Simulation summary

a regular Ge-Ge bond with added H and F near the interface of GeO2 on Ge(001), 1.1 Å into the Ge from interface 1 by DFT-HSE06 (remark: one site in one model; shallow levels aren't counted) => Fermi-level-independent charge state within the band gap of Ge 0.00 e